First-principles data

We ran r2SCAN + spin-orbit coupling on TiMnCo2Pt2Al2 [P-4m2, tetragonal] and found that its orbital moment μ_L of Co for spins parallel to the a axis is 0.028 μ_B and its orbital moment μ_L of Pt for spins parallel to the a axis is 0.025 μ_B.

When ScMnPt2 [I4/mmm] is calculated with r2SCAN + spin-orbit coupling, the manganese orbital moment m_orb for S ∥ c is 0.020 μ_B, the platinum orbital moment m_orb for S ∥ c is 0.042 μ_B, the orbital moment μ_L of Mn for spins parallel to the a axis is 0.013 μ_B and the orbital moment μ_L of Pt for spins parallel to the a axis is 0.033 μ_B.

When TiCoNiRh [Pmmm, orthorhombic] is calculated with r2SCAN + spin-orbit coupling, the orbital moment μ_L of Rh for spins parallel to the a axis is 0.026 μ_B, the μ_orb of Ti (spins ∥ b) is -0.009 μ_B and the μ_orb of Co (spins ∥ b) is 0.067 μ_B.

When Co3InSn2 [P6/mmm, hexagonal] is calculated with r2SCAN + spin-orbit coupling, the μ_orb of In (spins ∥ b) is -0.009 μ_B and the m_orb(In) for M ∥ [210] is 0.004 μ_B.

When TaFeCo2 [P4/mmm, tetragonal] is calculated with r2SCAN + spin-orbit coupling, the tantalum orbital moment m_orb for S ∥ c is -0.019 μ_B, the orbital moment μ_L of Ta for spins parallel to the a axis is -0.014 μ_B and the orbital moment μ_L of Fe for spins parallel to the a axis is 0.046 μ_B.

We ran r2SCAN + spin-orbit coupling on SrCr2P2 [I4/mmm, tetragonal] and found that its chromium orbital moment m_orb for S ∥ c is -0.012 μ_B and its orbital moment μ_L of Cr for spins parallel to the a axis is -0.014 μ_B.

We ran r2SCAN + spin-orbit coupling on FeNiPd14 [Amm2, orthorhombic] and found that its μ_orb of Fe (spins ∥ b) is 0.064 μ_B and its iron orbital moment m_orb for S ∥ c is 0.066 μ_B.

We ran r2SCAN + spin-orbit coupling on ScCrRh4Ga2 [P4/mmm, tetragonal] and found that its orbital moment μ_L of Cr for spins parallel to the a axis is 0.015 μ_B and its chromium orbital moment m_orb for S ∥ c is 0.021 μ_B.

We ran r2SCAN + spin-orbit coupling on MnTe6O13 [R-3, rhombohedral] and found that its manganese orbital moment m_orb for S ∥ c is 0.001 μ_B and its orbital moment μ_L of Mn for spins parallel to the a axis is 0.003 μ_B.

We ran r2SCAN + spin-orbit coupling on VCrFe14 [Cmmm, orthorhombic] and found that its chromium orbital moment m_orb for S ∥ c is -0.019 μ_B and its orbital moment μ_L of Cr for spins parallel to the a axis is -0.018 μ_B.

We ran r2SCAN + spin-orbit coupling on Fe3InSnS2 [R-3m, rhombohedral] and found that its orbital moment μ_L of S for spins parallel to the a axis is -0.002 μ_B.

We ran r2SCAN + spin-orbit coupling on CrMn3 [P4/mmm, tetragonal] and found that its chromium orbital moment m_orb for S ∥ c is -0.016 μ_B and its orbital moment μ_L of Cr for spins parallel to the a axis is -0.017 μ_B.

When Sc4Co3Ir [Pmmm, orthorhombic] is calculated with r2SCAN + spin-orbit coupling, the orbital moment μ_L of Ir for spins parallel to the a axis is 0.016 μ_B and the Ir orbital moment for magnetization along [0 1 0.57] is 0.022 μ_B.

We ran r2SCAN + spin-orbit coupling on SrCoCuGe2 [I-4m2, tetragonal] and found that its m_orb(Co) for M ∥ [110] is 0.092 μ_B.

We ran r2SCAN + spin-orbit coupling on MgCrPd6 [P4/mmm, tetragonal] and found that its chromium orbital moment m_orb for S ∥ c is 0.004 μ_B and its orbital moment μ_L of Cr for spins parallel to the a axis is 0.010 μ_B.

We ran r2SCAN + spin-orbit coupling on Pb2MnI6 [P-31m, trigonal] and found that its manganese orbital moment m_orb for S ∥ c is 0.027 μ_B and its m_orb(Mn) for M ∥ [1 −1 0] is 0.028 μ_B.

When YMnSi2 [Cmcm, orthorhombic] is calculated with r2SCAN + spin-orbit coupling, the μ_orb of Y (spins ∥ b) is 0.000 μ_B, the μ_orb of Mn (spins ∥ b) is 0.023 μ_B, the orbital moment μ_L of Y for spins parallel to the a axis is -0.002 μ_B and the orbital moment μ_L of Mn for spins parallel to the a axis is 0.024 μ_B.

We ran r2SCAN + spin-orbit coupling on CuMnS2 [R3m] and found that its Cu orbital moment for magnetization along [1 0.50 0] is 0.019 μ_B.

When LaYCo2 [Amm2] is calculated with r2SCAN + spin-orbit coupling, the La orbital moment for magnetization along [0 1 0.04] is -0.012 μ_B, the Y orbital moment for magnetization along [0 1 0.04] is -0.006 μ_B, the orbital moment μ_L of La for spins parallel to the a axis is -0.014 μ_B and the orbital moment μ_L of Y for spins parallel to the a axis is -0.005 μ_B.

We ran r2SCAN + spin-orbit coupling on MnPt9Sb2 [P4/mmm, tetragonal] and found that its manganese orbital moment m_orb for S ∥ c is 0.030 μ_B, its antimony orbital moment m_orb for S ∥ c is 0.000 μ_B, its orbital moment μ_L of Mn for spins parallel to the a axis is 0.028 μ_B and its orbital moment μ_L of Sb for spins parallel to the a axis is 0.003 μ_B.

When FePtCu [P21/m, monoclinic] is calculated with r2SCAN + spin-orbit coupling, the Fe orbital moment for magnetization along [1 0 −0.44] is 0.061 μ_B, the Pt orbital moment for magnetization along [1 0 −0.44] is 0.069 μ_B, the Cu orbital moment for magnetization along [1 0 −0.44] is 0.001 μ_B, the μ_orb of Fe (spins ∥ b) is 0.068 μ_B, the μ_orb of Pt (spins ∥ b) is 0.079 μ_B and the μ_orb of Cu (spins ∥ b) is -0.003 μ_B.

We ran r2SCAN + spin-orbit coupling on ScTaFeRu [P4mm, tetragonal] and found that its m_orb(Fe) for M ∥ [110] is 0.014 μ_B and its m_orb(Ru) for M ∥ [110] is -0.001 μ_B.

When Hf5TaFe4 [P4/mmm, tetragonal] is calculated with r2SCAN + spin-orbit coupling, the tantalum orbital moment m_orb for S ∥ c is -0.028 μ_B and the orbital moment μ_L of Ta for spins parallel to the a axis is -0.011 μ_B.

We ran r2SCAN + spin-orbit coupling on Ti2TaPd9 [P4/mmm] and found that its orbital moment μ_L of Ti for spins parallel to the a axis is 0.005 μ_B and its orbital moment μ_L of Ta for spins parallel to the a axis is -0.044 μ_B.

When Hf4Fe2Sn5 [P2/m, monoclinic] is calculated with r2SCAN + spin-orbit coupling, the Fe orbital moment for magnetization along [0.54 0 1] is 0.059 μ_B and the Fe orbital moment for magnetization along [1 0 −0.32] is 0.039 μ_B.

When Zr2Fe2Co15 [R-3m, rhombohedral] is calculated with r2SCAN + spin-orbit coupling, the zirconium orbital moment m_orb for S ∥ c is -0.035 μ_B, the iron orbital moment m_orb for S ∥ c is 0.060 μ_B and the orbital moment μ_L of Fe for spins parallel to the a axis is 0.061 μ_B.

We ran r2SCAN + spin-orbit coupling on MnNi2 [C2/m, monoclinic] and found that its Mn orbital moment for magnetization along [1 0 −0.16] is 0.014 μ_B and its μ_orb of Mn (spins ∥ b) is 0.014 μ_B.

When YMnCoSi2 [I-4m2, tetragonal] is calculated with r2SCAN + spin-orbit coupling, the manganese orbital moment m_orb for S ∥ c is 0.016 μ_B and the orbital moment μ_L of Mn for spins parallel to the a axis is 0.021 μ_B.

We ran r2SCAN + spin-orbit coupling on La21Mn8C12Bi7 [Fm-3m, cubic] and found that its m_orb(Mn) for M ∥ [1 −1 −1] is 0.003 μ_B and its m_orb(Mn) for M ∥ [110] is -0.004 μ_B.

We ran r2SCAN + spin-orbit coupling on Pd2MnSi [Cmcm, orthorhombic] and found that its manganese orbital moment m_orb for S ∥ c is 0.009 μ_B, its silicon orbital moment m_orb for S ∥ c is 0.000 μ_B, its orbital moment μ_L of Pd for spins parallel to the a axis is 0.009 μ_B, its orbital moment μ_L of Mn for spins parallel to the a axis is 0.014 μ_B and its orbital moment μ_L of Si for spins parallel to the a axis is -0.002 μ_B.

When CoRh2Se2 [Ibam, orthorhombic] is calculated with r2SCAN + spin-orbit coupling, the μ_orb of Co (spins ∥ b) is 0.043 μ_B and the μ_orb of Rh (spins ∥ b) is 0.007 μ_B.

We ran r2SCAN + spin-orbit coupling on TlCaMnCl5 [C2/c, monoclinic] and found that its Mn orbital moment for magnetization along [1 0 −0.06] is 0.005 μ_B and its μ_orb of Mn (spins ∥ b) is 0.005 μ_B.